WMoTe2S2 in No. 51 by HSE => theoretical minimum vertical gap between the valence and conduction bands 1.30 eV
Ag2ZnGeTe4 in No. 82 by HSE06+D3 => theoretical minimum vertical gap between the valence and conduction bands 1.05 eV, density 6.17 g/cm^3, energy above the lowest-energy combination of other phases 20 meV atom⁻¹
(PH4)Cl·3HF in R3 by HSE => theoretical minimum vertical gap between the valence and conduction bands 7.20 eV
RbNaMo2O4 in No. 194 by r2SCAN+U => theoretical minimum vertical gap between the valence and conduction bands 3.11 eV
CuHg3GaTe5 in No. 20 by HSE => theoretical minimum vertical gap between the valence and conduction bands 0.44 eV
La2Si2As2P3H in No. 4 by GGA-PBEsol => theoretical minimum vertical gap between the valence and conduction bands 0.46 eV
LiGaWMo2O8 in No. 36 by HSE => theoretical minimum vertical gap between the valence and conduction bands 3.02 eV, theoretical band gap with SOC 2.95 eV, density 6.94 g/cm^3, energy above the lowest-energy combination of other phases -11 meV atom⁻¹
KCuCrO4F in Pna21 by HSE => theoretical minimum vertical gap between the valence and conduction bands 3.02 eV
LaAlN2 in No. 122 by HSE => theoretical minimum vertical gap between the valence and conduction bands 3.41 eV, theoretical band gap with SOC 3.15 eV
Sr(NO3)2 in No. 205 by HSE => theoretical minimum vertical gap between the valence and conduction bands 5.98 eV, density 2.91 g/cm^3, energy above the lowest-energy combination of other phases -381 meV atom⁻¹ [experiment: density = 2.986 g/cm³ (single crystal, 293 K)]
Cs6Lu8O12(O2)3 in No. 2 by r2SCAN0 => theoretical minimum vertical gap between the valence and conduction bands 4.26 eV, density 7.10 g/cm^3, energy above the lowest-energy combination of other phases 71 meV atom⁻¹
LiAlSiS4 in I-4 by HSE => theoretical minimum vertical gap between the valence and conduction bands 4.61 eV
BaO in P4/nmm by HSE => theoretical minimum vertical gap between the valence and conduction bands 4.90 eV, theoretical band gap with SOC 4.82 eV [experiment: BaO (NaCl type, Fm-3m): smallest direct gap = 3.98 eV (single crystal, 2 K, direct gap at X point); BaO (rocksalt, Fm-3m): band gap = 4.0 eV]
TlBiO2 in C2/c by r²SCAN => theoretical minimum vertical gap between the valence and conduction bands 2.62 eV
tetragonal TlInTe2 in No. 140 by HSE => theoretical minimum vertical gap between the valence and conduction bands 1.08 eV, theoretical band gap with SOC 0.84 eV [experiment: band gap = 0.86 eV (indirect)]
Cs3RbPb2Si2 in No. 112 by HSE => theoretical minimum vertical gap between the valence and conduction bands 1.18 eV, theoretical band gap with SOC 1.04 eV, density 4.39 g/cm^3, energy above the lowest-energy combination of other phases 21 meV atom⁻¹
CaPbSe2 in No. 166 by HSE => theoretical minimum vertical gap between the valence and conduction bands 1.62 eV, theoretical band gap with SOC 1.12 eV
DyTa3S6 in P6322 by HSE (remark: 4f levels left out) => theoretical minimum vertical gap between the valence and conduction bands 1.47 eV
zinc-blende CdTe by HSE => theoretical minimum vertical gap between the valence and conduction bands 1.56 eV [experiment: band gap = 1.5 eV (zinc blende)]
BeBON in No. 160 by HSE => theoretical minimum vertical gap between the valence and conduction bands 7.60 eV
Sc4In2O9 in No. 165 by HSE => theoretical minimum vertical gap between the valence and conduction bands 5.56 eV
GeICl in No. 62 by HSE => theoretical minimum vertical gap between the valence and conduction bands 3.30 eV, theoretical band gap with SOC 3.13 eV
AlS in No. 12 by HSE => theoretical minimum vertical gap between the valence and conduction bands 2.50 eV
NaNbS2 in No. 194 by HSE => theoretical minimum vertical gap between the valence and conduction bands 1.82 eV